Simulation summary

According to r2SCAN+rVV10, the reaction Si-H* + MoOCl4 → Si-(MoOCl4·H)* on 2×1 reconstruction of the Si0.5Ge0.5 (100) surface terminated with one hydrogen per dimerized atom (A = 1.22 nm² per cell) (remark: one random arrangement of the alloy) has a length of the new H-Mo bond in the product of 1.66 Å and a length of the new O-Si bond in the product of 1.67 Å.